Simulation summary

With BEEF-vdW, we obtain for Nb14WRh (space group Cmmm, orthorhombic) a near-Fermi-level density of states (DOS, window half-width ≈ 0.4 eV) of 1.098 states/eV per atom. With r2SCAN+D3(BJ), we obtain for Sr3Ag2Ga7 (space group C2/m) a near-Fermi-level density of states (DOS, window half-width ≈ 0.4 eV) of 0.353 states/eV per atom. Calculations on Mg4Au2Zn (space group R-3m, rhombohedral) with optB86b-vdW yield a near-Fermi-level density of states (DOS, window half-width ≈ 0.4 eV) of 0.317 states/eV per atom. With GFN1-xTB (tight binding), we obtain for HfPt4Se9Te (space group P3m1, trigonal) a near-Fermi-level density of states (DOS, window half-width ≈ 0.4 eV) of 0.398 states/eV per atom. With HSE12s, we obtain for Zr_Sc[0] in ScZrZn2 (space group Fm-3m, cubic) (supercell of 32 atoms) a near-Fermi-level density of states (DOS, window half-width ≈ 0.4 eV) of 0.597 states/eV per atom. With HSE06, we obtain for C_i[0] in Pd3AgZn (space group C2/m, monoclinic) (supercell of 30 atoms) a near-Fermi-level density of states (DOS, window half-width ≈ 0.4 eV) of 0.259 states/eV per atom. Calculations on Mg3Si2 (space group P4_32_12, tetragonal) with r²SCAN yield a near-Fermi-level density of states (DOS, window half-width ≈ 0.4 eV) of 0.274 states/eV per atom. With HSE06, we obtain for BaCuO2 (space group P3121) a near-Fermi-level density of states (DOS, window half-width ≈ 0.4 eV) of 0.349 states/eV per atom.